With vdW-DF3-opt1, we obtain for a (110)-oriented surface of La-Y-Al compound LaYAl₂ (space group P4/mmm, no. 123) (5.2 Å thick film) an E_vac − EF of 3.12 eV.
Calculations on Rb₂AgCl₇ (rubidium silver chloride) (space group C2/m, no. 12) with MGGAC yield a calculated Eg (direct) of 1.175 eV.
Calculations on a (110)-oriented surface of AuCuSi (gold copper silicide) (space group F4̄3m, no. 216) (6.1 Å thick film) with HSE06 (remark: doubtful: it includes the strain energy of another functional's geometry) yield a γ_surf of 0.89 J m⁻².
With LDA, we obtain for As substituting for Se (site 2 of 3) in Mo2SSe3 (space group P3m1) (8.33% As) a calculated max. energy gap near EF of 0.228 eV and a calculated energy of the lowest unoccupied state relative to the highest occupied state of 0.000 eV.
With r2SCAN, we obtain for C substituting for N (next to 4 Ga and 2 Sc) in Sc2Ga2AlN5 (space group C2/m) (1 in 15) a calculated max. energy gap near EF of 1.751 eV and a calculated energy of the lowest unoccupied state relative to the highest occupied state of 0.000 eV.
Calculations on a neutral Hg-on-Zn antisite in Hg2Zn2OF6 (space group Fd-3m) (44-atom cell, from the pure elements) with r2SCAN (remark: doubtful) yield a defect formation enthalpy ΔHf of 3.87 eV.
With HSE06, we obtain for a neutral N-site vacancy (VN) (site 1 of 8) in InGaAl₂N₄ (indium gallium aluminum nitride) (space group Pm, no. 6) (32-atom host supercell) (remark: doubtful: the moment doesn't fit the electron count, so bands are partly filled on this k-mesh) a calculated max. energy gap near EF of 2.551 eV, a calculated energy of the lowest unoccupied state relative to the highest occupied state of 0.000 eV, a total spin moment per cell of 0.750 μ_B and a maximum local spin moment of 0.039 μ_B.
Calculations on a Zr-for-Ca substitution (ZrCa) (next to 4 Au and 3 Pt) in Ca-Pt-Au compound Ca₂PtAu (space group Amm2, no. 38) (1 of 12 replaced) with HSE06 yield an average DOS within approximately ±0.4 eV of the Fermi level of 0.358 states/eV per atom.
Calculations on a neutral Sc-site vacancy (VSc) (site 2 of 2) in Sc₃Pd₁₂Sb (scandium palladium antimonide) (space group P4/mmm, no. 123) (pure-element reservoirs, 32-atom supercell) with PET-MAD-S 1.6 (machine-learned potential) yield a defect formation enthalpy ΔHf of 4.49 eV.
With SOGGA, we obtain for a Gd-for-Ra substitution (Gd_Ra) in Ra₂VNbO₆ (radium vanadium niobium oxide) (space group I4/mmm, no. 139) (1 of 6 replaced) (remark: not the ground state; doubtful) an average DOS within approximately ±0.4 eV of the Fermi level of 0.514 states/eV per atom, a spin polarisation in the vicinity of the Fermi level of -28.99 %, a total spin moment per cell of 8.519 μ_B and a maximum local spin moment of 6.653 μ_B.
With HISS, we obtain for SrSbO₂Cl (space group P2₁/m, no. 11) a calculated Eg (direct) of 5.171 eV.
With r2SCAN+D3(BJ), we obtain for neutral antisite Pt on the Se sublattice (PtSe) (site 4 of 6) in Hf₄PtSe₆Te₄ (space group P3m1, no. 156) (pure-element reservoirs, 45-atom supercell) a defect formation enthalpy ΔHf of 2.05 eV.